We ran HSE06@PBE on the (11-20) surface of Al2PSb (P3m1) (14.3 Å film) and found that its electron affinity χ is 3.74 eV.